hybrid DFT (HSE06) gives a neutral O interstitial in La2PdCu3As4 in P-4m2 (30-atom cell) a near-Fermi-level density of states (DOS, window half-width ≈ 0.4 eV) of 0.226 states/eV per atom.